Simulation summary

radium zirconium oxide (RaZrO3) (space group Pm-3m) | G₀W₀@r2SCAN | minimum direct G0W0 band gap (r2SCAN starting point): 5.32 eV | difference between the direct and fundamental band gaps (G0W0 from r2SCAN): 0.21 eV